{"formula": "TiAuAl", "sg": "F-43m", "case": "Hg substituting for Al, 1 in 8", "xc": "r2SCAN meta-GGA", "remark": "doubtful: the moment doesn't fit the electron count, so bands are partly filled on this k-mesh", "total magnetization of the cell [Bohr magnetons]": 0.796, "maximum local spin moment [Bohr magnetons]": 0.194}
{"formula": "LaIrPdGa2", "sg": "P4/nmm", "case": "(100) surface, 8.5 Å film", "xc": "DFT (PBEsol)", "surface energy σ [J m-2]": 1.26}